{"formula": "unpassivated clean GaAs(110) surface", "case": "reaction SiH4(g) → SiH3* + H* (dissociative adsorption; SiH3 goes to the As atom and H to the Ga atom) at two top atoms that face each other across a trough (bare Ga and bare As), periodic surface cell, 1.35 nm²", "xc": "ωB97M-V//r2SCAN+rVV10", "remark": "r2SCAN+rVV10 missed its lab check on barriers", "activation barrier (from the adsorbed state) [eV]": 0.66, "transition-state energy (relative to the separated reactants) [eV]": 0.27, "reverse barrier [eV]": 0.55, "overall barrier (largest rise from any state to a later one) [eV]": 0.66}
{"formula": "amorphous InZnO_x (In/Zn = 2/1)", "case": "O atom (bonded to 3 In; 3.31 Å from the defect) at interstitial H (charge +1; as a hydroxyl; nearest metals In at 2.6 Å, In at 2.7 Å, In at 2.7 Å, Zn at 2.8 Å and In at 2.9 Å)", "xc": "r²SCAN", "remark": "such values missed their lab check; a learned potential made the glass; includes a lasting rearrangement of the glass", "quadrupole coupling C_Q of ¹⁷O [MHz]": 6.07, "field-gradient asymmetry η": 0.62}